Simulation summary

PET-MAD-S 1.6+D3(BJ) (machine-learned potential) predicts that H5NCl2 (Imm2) (remark: without LO-TO splitting) has a highest zone-center phonon frequency of 3226 cm-1.
DFT-r2SCAN gives LuLi2GaS4 (I-4) (remark: without LO-TO splitting) a highest zone-center phonon frequency of 358 cm-1.